* C5Mo6 (C2/m): r2SCAN mean separation ⟨d⟩ between molybdenum and its 5 closest neighbors 2.156 Å